formula; symmetry; functional; average partial charge on lithium by Bader partitioning [e]; average partial charge on silver by Bader partitioning [e]; average partial charge on yttrium by Bader partitioning [e]; average partial charge on bromine by Bader partitioning [e]
LiAg2YBr6; R-3; r2SCAN+rVV10; 0.91; 0.52; 2.11; -0.68